r²SCAN run on CaPdRhP2 in I-4m2, tetragonal, on the lattice of CaPdNiP2 finished: ρ0λ along c = 10.22 10⁻¹⁶ Ω m²
PBEsol run on alpha-titanium, +1.5% shear strain between [11-20] and [1-100] (remark: doubtful: differences from other cells or methods may come from unequal k-meshes, smearings or other settings; without LO-TO splitting) finished: ω_max(Γ) = 193 cm⁻¹
HSE06 run on Sr2Ir3Ag in R-3m, rhombohedral finished: density of electronic states g(E) within roughly 0.2 eV on either side of the Fermi level = 0.737 states/eV per atom
HSE06 run on SrYCuSe3 in Cmcm, orthorhombic, on the lattice of BaYCuSe3 finished: calculated Eg^dir = 2.181 eV
HSE06 run on CaCo2O6 in P-31m, trigonal, on the lattice of CaIr2O6 finished: density of electronic states g(E) within roughly 0.2 eV on either side of the Fermi level = 0.304 states/eV per atom, spin polarization near EF = -100 %, highest spin moment of any atom = 0.749 μ_B
HSE06 run on K3In2I5 in C2/m, monoclinic, on the lattice of Tl3In2I5 finished: nearest-neighbor distance averaged over all atoms = 3.530 Å, average distance from the K site to its 6 nearest neighbors = 3.545 Å
GW (G0W0@HSE06) run on B3NP2 in Imm2, orthorhombic, +3.6% uniaxial strain along [001], other dimensions held finished: calculated band gap = 1.94 eV
r²SCAN run on Ba2Ca2Au4As3P in Cm, monoclinic, at 1 GPa finished: lowest optical phonon frequency at Γ (imaginary shown as negative) = 50.15 cm⁻¹
HSE06 run on LiCaBr3 in R3c, rhombohedral finished: calculated band gap = 5.94 eV
optB86b-vdW run on Ge4S2SeTe in Cm, monoclinic finished: CBM effective mass = 0.14 m0
HSE06 run on CuAl in P4mm, tetragonal finished: calculated band gap = 0.00 eV [experimental value: CuAl (body-centered orthorhombic): band gap 0 eV (metallic, no gap)]
PBEsol run on ordered CdS0.75Se0.25 in Pmm2, orthorhombic (remark: doubtful) finished: average high-frequency dielectric constant = 6.840
PET-OMat-S (machine-learned potential) run on La4Rh4AgAu in C2/m, monoclinic finished: Hill-averaged shear modulus GH = 16.78 GPa, polycrystalline Young's modulus (Hill) = 46.78 GPa, ω_max(Γ) of the simulation cell = 174.3 cm⁻¹, formation energy referenced to the Cmmm phases of La2Rh2Au and La2Rh2Ag = 0.907 meV/atom, ν (Hill average) = 0.394, longitudinal sound speed in the polycrystalline material = 3.283 km/s
HSE03 run on Re2CoSn3 in Cmmm finished: calculated band gap = 0.00 eV
HISS run on rock-salt indium mononitride in Fm-3m, cubic, -0.5% uniaxial strain along [111] finished: calculated Eg^dir = 3.020 eV, ΔE vs. the undeformed cell = 0.348 meV/atom, uniaxial stress (tension positive) = -1.831 GPa [experimental value: unstrained InN (wurtzite, P63mc): band gap 0.7 eV (298 K, approximate)]
PBEsol run on Be2Zn3Se3TeS in Cm, monoclinic finished: CBM effective mass = 0.16 m0
PBEsol run on Ti3InN in Cmmm, orthorhombic finished: lowest optical phonon frequency at Γ (imaginary shown as negative) = 63.50 cm⁻¹, e-ph coupling constant = 0.612, mean free path of electrons at 300 K = 2.454 nm
MACE-MPA-0 (machine-learned potential) run on Zn2GeSiSb2As2 in C2, monoclinic finished: E_form = -0.06 eV/atom
HSE06 run on MgLaPt2Zn2 in P-3m1, trigonal finished: lowest optical phonon frequency at Γ (imaginary shown as negative) = 60.14 cm⁻¹
PBEsol+SOC run on Cr6MnCoSn4 in I4mm, tetragonal (remark: doubtful) finished: magnetic moment per atom = 0.01 μ_B/atom
HISS+SOC run on B5PAs3Sb in R3m, rhombohedral finished: calculated Eg^dir = 2.576 eV
MACE-MPA-0 (machine-learned potential) run on Nb3Mo4 in R3m finished: elastic stiffness constant C44 = 122.0 GPa, ν (Hill average) = 0.363, longitudinal sound speed in the polycrystalline material = 6.317 km/s, speed of sound (shear waves, polycrystal) = 2.929 km/s, Debye temperature from elastic wave velocities = 384.5 K
r²SCAN run on YNiSi in P-6m2, hexagonal (remark: doubtful: it relaxed to a cell whose proportions differ from the given one's by over 8%) finished: lowest optical phonon frequency at Γ (imaginary shown as negative) = 131.2 cm⁻¹
HSE06 run on ordered Mg0.25Hg0.75S in P-43m, cubic finished: calculated Eg^dir = 1.328 eV